Crystal	Symmetry	Case	Functional	Remark	Result
B2 RuAl	Pm-3m	geometry optimized at the r²SCAN level	r2SCAN + Boltzmann transport with a constant mean free path	this method missed its lab check	apparent carrier density from the size of the mean Hall coefficient at 295 K 4.45 ×10²² cm⁻³; Hall mobility at 295 K per nm of mean free path 2.52 cm²/(V s)
reaction Ru(Me-amd)* + O* → Ru(CH3NC(CH3)NCH2)* + OH* on Ru(0001)	-	Me-amd: N,N'-dimethylacetamidinate	optB88-vdW//rev-vdW-DF2	this method puts whole depositions too far uphill	reaction energy (each species adsorbed separately) 0.41 eV
fragmentation of an isolated NiBr(NH$_2$) molecule into NiBr⁻ and NH$_2$ upon electron attachment	-	-	PBE0-D3(BJ)//ωB97X-D3(BJ)	not checked against measurements; a ground state's spin is unsure	thermochemical threshold energy at 0 K 1.63 eV
O-vacancy defect with 2 added Cl near the interface of amorphous SiO$_2$ on amorphous InGaZnO$_4$, model 2	-	depth in a-InGaZnO$_4$ = 0.5 Å, relative to interface 1	r2SCAN meta-GGA	one site in one model; includes a wider rearrangement of the stack; not checked against measurements	binding energy (positive if bound) relative to 2 free Cl atoms (charge 0 before and after) 7.33 eV
α-quartz SiO$_2$	-	C at an interstitial site, total spin moment of 0 μB in the +2 charge state and 1 μB in the +1 charge state	HSE06 hybrid DFT	the same atoms are lower as another defect; one charge is never the lowest (negative U); such energies were too low in their lab check	vertical emission energy if radiative (electron capture at charge +2) 2.44 eV; vertical photoionization energy (hole release from charge +2) 5.39 eV
corundum (Al$_2$O$_3$)	-	C atom occupying an O lattice site, net charge -1, 1 unpaired e⁻, 1E20 defects/cc, free-carrier scattering omitted	HSE06 (partly with r2SCAN force constants) + T-matrix and Boltzmann transport	the same calculation in r2SCAN missed its lab check on dopants that give free carriers; the defect's scattering is probably a little low; leaves out scattering by the defect's spin or reorientation	lattice thermal conductivity at 300 K (perpendicular to c) 34.3 W/(m K); lattice thermal conductivity at 300 K (along c) 35.9 W/(m K)
the gas-phase dissociative electron attachment e⁻ + AlMeI2 → AlMeI⁻ + I	-	-	r2SCAN-D4//ωB97X-D3(BJ)	not checked against measurements	thermochemical threshold energy at 0 K 1.89 eV
an O vacancy in amorphous In-Ga-Zn oxide (In:Ga:Zn = 1:1:2)	-	162-atom sample no. 8	HISS	a learned potential made the glass; not checked against measurements	transition level below conduction band (+2/0, between each charge's most stable site) 0.05 eV
Ge (Fd-3m) doped with 0.463 at.% substitutional Ga (2.0×10²⁰ cm⁻³)	-	neutral dopants in a periodic supercell, undoped r2SCAN lattice parameters, without SOC, CBM taken at L	r2SCAN meta-GGA	not checked against measurements	Fermi level below the valence band edge (undoped host with as many holes in jellium) 0.153 eV
Cr grain boundary diffusion along the Σ9 (221)[1-10] symmetric tilt boundary in fcc Au	-	-	RPBE	the same calculation in r2SCAN missed its lab check	energy of the substitutional Cr above the most stable state of Cr there 0.00 eV; energy of the pair of substitutional Cr and a vacancy on Au sites above the most stable state of Cr there 0.25 eV; energy of the Cr interstitial or interstitialcy above the most stable state of Cr there 0.69 eV
gas-phase ion-pair formation e⁻ + Hf(OMe)4(OH2) → Hf(OMe)3(OH2)⁺ + OCH3⁻ + e⁻	-	-	PBE0-D3(BJ)//ωB97X-D3(BJ)	not checked against measurements	thermochemical threshold energy at 0 K 7.98 eV
surface step CH$_2$NC(CH$_3$)NC* + O* → CHNC(CH$_3$)NC* + OH* on the (111) face of rhodium	-	-	harmonic transition-state theory on RPBE//rev-vdW-DF2	-	log10 of the forward rate constant in s⁻¹ (200 °C, per site at unit coverages) 2.7; log10 of the forward rate constant in s⁻¹ (300 °C, per site at unit coverages) 4.5; log10 of the forward rate constant in s⁻¹ (400 °C, per site at unit coverages) 5.7; log10 of the backward rate constant in s⁻¹ (300 °C, per site at unit coverages) 4.6